LAK gives B2 ScCu (space group #221) (r²SCAN geometry) a product ρλ of resistivity and mean free path (constant mean free path) of 8.87 ×10⁻¹⁶ Ω m².
HSE06 on r2SCAN geometries gives an O atom (bonded to 4 In; 3.42 Å from the defect) at an O vacancy holding two H (charge +2; as one H on metal and a hydroxyl; the missing O was bonded to 2 In and 2 Zn; nearest metals In at 1.9 Å, In at 2.1 Å, Zn at 2.4 Å, Zn at 3.1 Å and Ga at 3.6 Å) in a-InGaZnO<sub>4</sub> (low density, 5.53 g/cc) (remark: such values missed their lab check; a learned potential made the glass) a quadrupole coupling C_Q of ¹⁷O of 1.77 MHz.
harmonic transition-state theory on RPBE//rev-vdW-DF2 predicts that the reaction (Cp)* → CHCHCHCHCH* on Si-terminated C49-TiSi2(021) (axes a < c < b) has a log10 of the forward rate constant in s⁻¹ (200 °C) of 1.1, a log10 of the forward rate constant in s⁻¹ (300 °C) of 3.1, a log10 of the forward rate constant in s⁻¹ (400 °C) of 4.4 and a log10 of the backward rate constant in s⁻¹ (300 °C) of 5.1.
harmonic transition-state theory on optB88-vdW//rev-vdW-DF2 predicts that the reaction of adsorbed NH<sub>3</sub> with adsorbed Cl to form adsorbed NH<sub>2</sub> and adsorbed HCl on the Si-terminated (10-12) facet of NbSi<sub>2</sub> (remark: the same calculation in rev-vdW-DF2 missed its lab check on barriers) has a log10 of the forward rate constant in s⁻¹ (200 °C, per site at unit coverages) of 0.7, a log10 of the forward rate constant in s⁻¹ (300 °C, per site at unit coverages) of 2.9, a log10 of the forward rate constant in s⁻¹ (400 °C, per site at unit coverages) of 4.4 and a log10 of the backward rate constant in s⁻¹ (300 °C, per site at unit coverages) of 7.7.